the aqueous cleavage of the Si-O bond of Si(CH3)3-OSi(OH)3 (a cluster model of a silylated oxide or low-k film) by water (helped by NH4⁺), 3 further explicit waters, etchant at 1 mol/L, direct path with no adduct / ωB97M-V/C-PCM//B3LYP-D4 (remark: this method missed its lab check) / Gibbs free energy of association of the separated reactants into the reactant complex at 25 °C: 27.1 kJ mol⁻¹ / ΔG‡ relative to separated reactants (Si-O forming, Si-O breaking, 2 H transfers, 25 °C): 137.2 kJ mol⁻¹ / ΔGPC relative to isolated reactants (T = 25 °C): 36.7 kJ mol⁻¹
splitting of Al(OH)2(H2O)-NHAl(OH)2(H2O) (model cluster for AlN) at its Al–N bond by the HF2⁻ anion together with the NH4⁺ cation in aqueous medium, 3 further explicit waters, etchant at 1 mol/L, its parts already together, a path on which the metal first binds the new group / LC-ωPBE-D3(BJ)/SMD//B3LYP-D4 (remark: this method missed its lab check; includes the metal's uptake of water; the metal may hold too few waters; forms with a further bridge, which can be much lower, were left out) / Gibbs free energy of association of the separated reactants into the reactant complex at 25 °C: -5.4 kJ mol⁻¹ / free energy of TS1 (Al–F formation with H transfer) relative to the isolated reactants at 25 °C: 17.5 kJ mol⁻¹ / free-energy difference at 25 °C (first intermediate, with the bond intact and a non-water entering group attached to the metal, minus separated reactants): -33.4 kJ mol⁻¹ / Gibbs free energy of TS2 (Al–F bond formation) relative to the separated reactants at 25 °C: -4.1 kJ mol⁻¹ / G(INT2) − G(separated reactants) at 25 °C (bond intact, new non-aqua ligand on the metal): -54.8 kJ mol⁻¹ / Gibbs free energy of TS3 (Al-N bond cleavage) relative to the separated reactants at 25 °C: -11.0 kJ mol⁻¹
the aqueous cleavage of the Si-O bond of Si(OH)-O at a corner of the prism Si6O9, on the edge between its two triangles, whose other corners bear H (a cluster model of SiO2) by HF with H3O⁺, 3 further explicit waters, etchant at 1 mol/L, its parts already together, associative path / r2SCAN-D4/SMD//B3LYP-D4 (remark: this method missed its lab check) / Gibbs free energy of association of the separated reactants into the reactant complex at 25 °C: 27.2 kJ mol⁻¹ / free energy of TS1 (Si–F formation with H transfer) relative to the isolated reactants at 25 °C: 59.9 kJ mol⁻¹ / ΔGIM relative to the sum of the isolated reactants (adduct intermediate, T = 25 °C): 48.2 kJ mol⁻¹ / free energy of the second transition state (Si–O bond breaking and hydrogen transfer) with respect to the isolated reactants at 25 °C: 67.2 kJ mol⁻¹ / ΔGPC relative to isolated reactants (T = 25 °C): 16.6 kJ mol⁻¹
Si–N bond cleavage in the silicon nitride cluster model Si(OH)3-NHSiH3 by HF with HCl in aqueous solution, 3 further explicit waters, etchant at 1 mol/L, its parts already together, associative path / ωB97M-V/SMD//B3LYP-D4 (remark: this method missed its lab check) / Gibbs free energy of association of the separated reactants into the reactant complex at 25 °C: 4.6 kJ mol⁻¹ / free energy of TS1 (Si–F formation with H transfer) relative to the isolated reactants at 25 °C: 21.1 kJ mol⁻¹ / ΔGIM relative to the sum of the isolated reactants (adduct intermediate, T = 25 °C): -25.4 kJ mol⁻¹ / ΔG of TS2 vs. separated reactants (Si–N cleavage, 25 °C): -10.0 kJ mol⁻¹ / ΔGPC relative to isolated reactants (T = 25 °C): -78.7 kJ mol⁻¹
aqueous cleavage of the Si-C bond of Si(OH)3-CH2Cl (a cluster model of a low-k film, as made or after a plasma) by HF2⁻, 3 further explicit waters, etchant at 1 mol/L, associative path / LC-ωPBE-D3(BJ)/SMD//B3LYP-D4 (remark: this method missed its lab check) / Gibbs free energy of association of the separated reactants into the reactant complex at 25 °C: 12.3 kJ mol⁻¹ / free energy of TS1 (Si–F formation with H transfer) relative to the isolated reactants at 25 °C: 58.4 kJ mol⁻¹ / ΔGIM relative to the sum of the isolated reactants (adduct intermediate, T = 25 °C): 41.1 kJ mol⁻¹ / ΔG‡ of TS2 for Si–C cleavage with 3 H transfers at 25 °C, measured from the separated reactants: 148.4 kJ mol⁻¹ / ΔGPC relative to isolated reactants (T = 25 °C): -84.9 kJ mol⁻¹
F⁻-induced Si–N bond scission in Si(NHSiH3)(OH)2-NHSiH3 (a cluster representing silicon nitride) in water, 3 further explicit waters, etchant at 1 mol/L, associative path / ωB97M-V/SMD//B3LYP-D4 (remark: this method missed its lab check) / Gibbs free energy of association of the separated reactants into the reactant complex at 25 °C: 22.0 kJ mol⁻¹ / Gibbs energy of activation Δ‡G for TS1 measured from the isolated reactants (formation of the Si-F bond, 25 °C): 45.5 kJ mol⁻¹ / free energy of intermediate 1 (adduct) at 25 °C with respect to the separated reactants: 30.7 kJ mol⁻¹ / ΔG(IM2) relative to isolated reactants (adduct, T = 25 °C): 59.0 kJ mol⁻¹ / Gibbs free energy of TS3 (Si-N bond cleavage and H transfer) relative to the separated reactants at 25 °C: 64.8 kJ mol⁻¹ / ΔGPC relative to isolated reactants (T = 25 °C): 5.9 kJ mol⁻¹
the aqueous cleavage of the Si-Ge bond of SiH2(GeH3)-GeH3 (a cluster model of SiGe) by acid hydrolysis with H3O⁺, 3 further explicit waters, etchant at 1 mol/L, direct path with no adduct / LC-ωPBE-D3(BJ)/SMD//B3LYP-D4 (remark: this method missed its lab check; probably too high, as the hydronium must stay beside the bond) / Gibbs free energy of association of the separated reactants into the reactant complex at 25 °C: 34.0 kJ mol⁻¹ / G(TS) − G(separated reactants) for Si–O bond making, Si–Ge bond breaking and 2 H transfers at 25 °C: 177.4 kJ mol⁻¹ / ΔGPC relative to isolated reactants (T = 25 °C): 0.3 kJ mol⁻¹
aqueous cleavage of the Ge-Ge bond of Ge(OGeH3)3-GeH3 (a cluster model of germanium under its native oxide) by OH⁻, 3 further explicit waters, etchant at 1 mol/L, associative path / ωB97M-V/C-PCM//B3LYP-D4 (remark: this method missed its lab check) / Gibbs free energy of association of the separated reactants into the reactant complex at 25 °C: 38.9 kJ mol⁻¹ / Gibbs energy of activation Δ‡G for TS1 measured from the isolated reactants (formation of the Ge-O bond, 25 °C): 47.4 kJ mol⁻¹ / free energy of intermediate 1 (adduct) at 25 °C with respect to the separated reactants: 3.5 kJ mol⁻¹ / ΔG(TS2, Ge–Ge cleavage) vs. separated reactants at 25 °C: 60.8 kJ mol⁻¹ / ΔG of the second intermediate vs. separated reactants (bond broken, new group bound to the center, 25 °C): 50.2 kJ mol⁻¹ / relative Gibbs energy of the third transition state (hydrogen transfer, 25 °C, separated reactants = 0): 68.3 kJ mol⁻¹
attack of HCl(aq) that breaks the Si–N bond of Si(NH2)3-NHSiH3 (a cluster representing silicon nitride), 3 further explicit waters, etchant at 1 mol/L, its parts already together, associative path / r2SCAN-D4/SMD//B3LYP-D4 (remark: this method missed its lab check) / Gibbs free energy of association of the separated reactants into the reactant complex at 25 °C: -31.0 kJ mol⁻¹ / Gibbs energy of activation Δ‡G for TS1 measured from the isolated reactants (formation of the Si-Cl bond, 25 °C): 37.6 kJ mol⁻¹ / ΔGIM relative to the sum of the isolated reactants (adduct intermediate, T = 25 °C): 29.3 kJ mol⁻¹ / ΔG of TS2 vs. separated reactants (Si–N cleavage, 25 °C): 38.4 kJ mol⁻¹ / ΔGPC relative to isolated reactants (T = 25 °C): -40.7 kJ mol⁻¹
the aqueous cleavage of the Ge-O bond of Ge(OH)2F-OSiH3 (a cluster model of SiGe's oxide) by HF2⁻, 3 further explicit waters, etchant at 1 mol/L, associative path / PBE0-D3(BJ)/SMD//B3LYP-D4 (remark: this method missed its lab check) / Gibbs free energy of association of the separated reactants into the reactant complex at 25 °C: 8.2 kJ mol⁻¹ / Gibbs energy of activation Δ‡G for TS1 measured from the isolated reactants (formation of the Ge-F bond, 25 °C): 17.9 kJ mol⁻¹ / free energy of intermediate 1 (adduct) at 25 °C with respect to the separated reactants: -12.4 kJ mol⁻¹ / Gibbs free energy of TS2 (Ge–F bond formation with H transfer) relative to the separated reactants at 25 °C: 23.2 kJ mol⁻¹ / ΔG(IM2) relative to isolated reactants (adduct, T = 25 °C): 8.4 kJ mol⁻¹ / G_rel of the 3rd intermediate (adduct, T = 25 °C, zero at isolated reactants): 1.5 kJ mol⁻¹
cleavage of the Si–H bond in the Si(GeH3)F2–H cluster model of SiGe by OH⁻ in aqueous solution, 3 further explicit waters, etchant at 1 mol/L, associative path / ωB97M-V/SMD//B3LYP-D4 (remark: this method missed its lab check) / Gibbs free energy of association of the separated reactants into the reactant complex at 25 °C: 33.9 kJ mol⁻¹ / free energy of intermediate 1 (adduct) at 25 °C with respect to the separated reactants: -58.9 kJ mol⁻¹ / ΔG of TS2 vs. separated reactants (Si–H cleavage, 25 °C): 16.6 kJ mol⁻¹ / ΔG of the second intermediate vs. separated reactants (bond broken, new group bound to the center, 25 °C): 13.4 kJ mol⁻¹ / ΔGPC relative to isolated reactants (T = 25 °C): -145.6 kJ mol⁻¹
Ge–Si bond oxidation in Ge(SiH3)(OH)2-SiH3 (SiGe model cluster) by aqueous ClO⁻, 3 further explicit waters, etchant at 1 mol/L, multistep oxidation / r2SCAN-D4/SMD//B3LYP-D4 (remark: this method missed its lab check) / Gibbs free energy of association of the separated reactants into the reactant complex at 25 °C: 11.6 kJ mol⁻¹ / Gibbs energy of activation Δ‡G for TS1 measured from the isolated reactants (formation of the Si-O bond, 25 °C): 32.9 kJ mol⁻¹ / free energy ΔG_int at 25 °C of the reaction intermediate prior to bond scission relative to the free reactants: 23.2 kJ mol⁻¹ / Gibbs energy of the second transition state relative to the separated reactants (Ge-O forms, Ge-Si breaks and O-Cl breaks, 25 °C): 12.2 kJ/mol / ΔGPC relative to isolated reactants (T = 25 °C): -417.0 kJ mol⁻¹
cleavage of the Si–H bond in the Si(GeH3)(SiH3)(OH)–H cluster model of SiGe by OH⁻ in aqueous solution, 3 further explicit waters, etchant at 1 mol/L, associative path / PBE0-D3(BJ)/SMD//B3LYP-D4 (remark: this method missed its lab check) / Gibbs free energy of association of the separated reactants into the reactant complex at 25 °C: -15.2 kJ mol⁻¹ / free energy of TS1 (Si–O formation with H transfer) relative to the isolated reactants at 25 °C: 38.3 kJ mol⁻¹ / ΔGIM relative to the sum of the isolated reactants (adduct intermediate, T = 25 °C): 5.3 kJ mol⁻¹ / Gibbs energy ΔG of the second TS (silicon–hydrogen bond cleavage and 2 hydrogen transfers) relative to the separate reactants at 25 °C: 37.6 kJ mol⁻¹ / ΔGPC relative to isolated reactants (T = 25 °C): -77.2 kJ mol⁻¹
aqueous cleavage of the Ge-Si bond of Ge(OSiH3)(SiH3)2-SiH3 (a cluster model of SiGe under its native oxide) by HF, 3 further explicit waters, etchant at 1 mol/L, direct path with no adduct / ωB97M-V/C-PCM//B3LYP-D4 (remark: this method missed its lab check) / Gibbs free energy of association of the separated reactants into the reactant complex at 25 °C: 34.2 kJ mol⁻¹ / G(TS) − G(separated reactants) for Ge–F bond making, Ge–Si bond breaking and 3 H transfers at 25 °C: 164.9 kJ mol⁻¹ / ΔGPC relative to isolated reactants (T = 25 °C): -2.6 kJ mol⁻¹
splitting of the Si–Si bond of the SiGe model cluster Si(GeH3)2(OH)-SiH3 with water as both reactant and solvent, 3 further explicit waters, in pure water, direct path with no adduct / PBE0-D3(BJ)/SMD//B3LYP-D4 (remark: this method missed its lab check) / Gibbs free energy of association of the separated reactants into the reactant complex at 25 °C: 7.9 kJ mol⁻¹ / free energy of the first transition state (Si–O bond formation, Si–Si bond breaking and hydrogen transfer) with respect to the isolated reactants at 25 °C: 104.7 kJ mol⁻¹ / G(intermediate) − G(separated reactants) at 25 °C (bond broken, new group on the center): 92.2 kJ mol⁻¹ / relative Gibbs energy of TS2 (hydrogen transfer, 25 °C, separated reactants as zero): 93.2 kJ mol⁻¹ / ΔGPC relative to isolated reactants (T = 25 °C): -54.9 kJ mol⁻¹
reaction of the OH⁻ anion with Y(OH)F(H2O)–OY(OH)2(H2O) (model compound for Y2O3) that cleaves the Y–O linkage in water, 3 further explicit waters, etchant at 1 mol/L, hydrolysis / r2SCAN-D4/SMD//B3LYP-D4 (remark: this method missed its lab check; includes the metal's uptake of water; the metal may hold too few waters; forms with a further bridge, which can be much lower, were left out) / Gibbs free energy of association of the separated reactants into the reactant complex at 25 °C: -86.9 kJ mol⁻¹ / Gibbs energy of the activated complex for yttrium–oxygen bond rupture minus that of the isolated reactants at 25 °C: -52.5 kJ mol⁻¹ / ΔGPC relative to isolated reactants (T = 25 °C): -54.6 kJ mol⁻¹
the aqueous cleavage of the Si-O bond of Si(OSi(OH)3)F2-OSi(OH)3 (a cluster model of SiO2) by HF with H3O⁺, 3 further explicit waters, etchant at 1 mol/L, its parts already together, associative path / PBE0-D3(BJ)/SMD//B3LYP-D4 (remark: this method missed its lab check) / Gibbs free energy of association of the separated reactants into the reactant complex at 25 °C: 11.0 kJ mol⁻¹ / free energy of TS1 (Si–F formation with H transfer) relative to the isolated reactants at 25 °C: 47.6 kJ mol⁻¹ / free energy of intermediate 1 (adduct) at 25 °C with respect to the separated reactants: 25.9 kJ mol⁻¹ / ΔG(IM2) relative to isolated reactants (adduct, T = 25 °C): 41.8 kJ mol⁻¹ / ΔGPC relative to isolated reactants (T = 25 °C): 24.8 kJ mol⁻¹
Mo-O bond breaking by H2O in the water-solvated MoO2(OH)-OMoO2OH cluster model of MoO3, 3 further explicit waters, in pure water, hydrolysis / ωB97M-V/C-PCM//B3LYP-D4 (remark: this method missed its lab check; includes the metal's uptake of water; the metal may hold too few waters; forms with a further bridge, which can be much lower, were left out) / Gibbs free energy of association of the separated reactants into the reactant complex at 25 °C: 17.7 kJ mol⁻¹ / ΔGPC relative to isolated reactants (T = 25 °C): 34.2 kJ mol⁻¹
Si-N bond breaking by acid hydrolysis (H3O⁺ in water, Si3N4 cluster model SiF3-N(SiH3)2), 3 further explicit waters, etchant at 1 mol/L, associative path / ωB97M-V/SMD//B3LYP-D4 (remark: this method missed its lab check) / Gibbs free energy of association of the separated reactants into the reactant complex at 25 °C: 37.0 kJ mol⁻¹ / Gibbs energy of activation Δ‡G for TS1 measured from the isolated reactants (formation of the Si-O bond, 25 °C): 56.4 kJ mol⁻¹ / free energy of intermediate 1 (adduct) at 25 °C with respect to the separated reactants: 54.3 kJ mol⁻¹ / ΔG(IM2) relative to isolated reactants (adduct, T = 25 °C): 58.4 kJ mol⁻¹ / relative Gibbs energy of the third transition state (hydrogen transfer, 25 °C, separated reactants = 0): 70.7 kJ mol⁻¹ / G_rel of the 3rd intermediate (adduct, T = 25 °C, zero at isolated reactants): 31.2 kJ mol⁻¹
Si–Ge bond oxidation by aqueous HO2⁻ in the Si(OSiH3)2(GeH3)-GeH3 cluster model of native-oxide-covered SiGe, 3 further explicit waters, etchant at 1 mol/L, multistep oxidation / LC-ωPBE-D3(BJ)/SMD//B3LYP-D4 (remark: this method missed its lab check) / Gibbs free energy of association of the separated reactants into the reactant complex at 25 °C: 23.9 kJ mol⁻¹ / ΔGIM relative to the sum of the isolated reactants (adduct intermediate, T = 25 °C): 3.7 kJ mol⁻¹ / Gibbs energy at 25 °C of the 2nd TS (forming bond Ge–O, breaking bonds Si–Ge and O–O) minus that of the separated reactants: 31.0 kJ mol⁻¹ / ΔGPC relative to isolated reactants (T = 25 °C): -468.6 kJ mol⁻¹
aqueous cleavage of the Si-O bond of SiH(SiH3)2-OH (a cluster model of silicon) by F⁻, 3 further explicit waters, etchant at 1 mol/L, associative path / ωB97M-V/C-PCM//B3LYP-D4 (remark: this method missed its lab check) / Gibbs free energy of association of the separated reactants into the reactant complex at 25 °C: 21.2 kJ mol⁻¹ / Gibbs energy of activation Δ‡G for TS1 measured from the isolated reactants (formation of the Si-F bond, 25 °C): 37.7 kJ mol⁻¹ / ΔGIM relative to the sum of the isolated reactants (adduct intermediate, T = 25 °C): 25.9 kJ mol⁻¹ / free energy at 25 °C of the transition state TS2 for Si–O cleavage with 2-fold H transfer relative to the reactants at infinite separation: 81.6 kJ mol⁻¹ / ΔGPC relative to isolated reactants (T = 25 °C): 25.5 kJ mol⁻¹
aqueous cleavage of the Si-C bond of Si(OH)3-CH2Cl (a cluster model of a low-k film, as made or after a plasma) by HF, 3 further explicit waters, etchant at 1 mol/L, associative path / ωB97M-V/C-PCM//B3LYP-D4 (remark: this method missed its lab check) / Gibbs free energy of association of the separated reactants into the reactant complex at 25 °C: 17.3 kJ mol⁻¹ / free energy of activation from the separated reactants to the first transition state at 25 °C (Si–F bond formation with 2 hydrogen transfers): 70.7 kJ mol⁻¹ / ΔGIM relative to the sum of the isolated reactants (adduct intermediate, T = 25 °C): 43.1 kJ mol⁻¹ / ΔG‡ of TS2 for Si–C cleavage with 2 H transfers at 25 °C, measured from the separated reactants: 150.4 kJ mol⁻¹ / ΔGPC relative to isolated reactants (T = 25 °C): -102.1 kJ mol⁻¹
the aqueous cleavage of the Si-Si bond of Si(SiH3)F2-SiH3 (a cluster model of silicon) by water (helped by ethylenediamine), 3 further explicit waters, etchant at 1 mol/L, associative path / ωB97M-V/C-PCM//B3LYP-D4 (remark: this method missed its lab check) / Gibbs free energy of association of the separated reactants into the reactant complex at 25 °C: 20.2 kJ mol⁻¹ / free energy of TS1 (Si–O formation with H transfer) relative to the isolated reactants at 25 °C: 32.4 kJ mol⁻¹ / free energy of intermediate 1 (adduct) at 25 °C with respect to the separated reactants: -32.9 kJ mol⁻¹ / ΔG(IM2) relative to isolated reactants (adduct, T = 25 °C): -5.3 kJ mol⁻¹ / Gibbs energy of the third transition state relative to the separated reactants (Si-Si breaks, 25 °C): 8.8 kJ/mol / G_rel of intermediate 3 (bond cleaved, new substituent on the central atom, 25 °C, zero at isolated reactants): -13.7 kJ mol⁻¹
aqueous reaction Si(NH2)2F-NHSiH3 + OH⁻ (Si–N scission, SiN_x cluster model), 3 further explicit waters, etchant at 1 mol/L, associative path / ωB97M-V/SMD//B3LYP-D4 (remark: this method missed its lab check) / Gibbs free energy of association of the separated reactants into the reactant complex at 25 °C: 30.7 kJ mol⁻¹ / Gibbs energy of activation Δ‡G for TS1 measured from the isolated reactants (formation of the Si-O bond, 25 °C): 51.5 kJ mol⁻¹ / free energy of intermediate 1 (adduct) at 25 °C with respect to the separated reactants: -5.4 kJ mol⁻¹ / relative Gibbs energy of TS2 (hydrogen transfer, 25 °C, separated reactants as zero): 31.1 kJ mol⁻¹ / ΔG(IM2) relative to isolated reactants (adduct, T = 25 °C): 25.2 kJ mol⁻¹ / Gibbs free energy of TS3 (Si-N bond cleavage and H transfer) relative to the separated reactants at 25 °C: 25.6 kJ mol⁻¹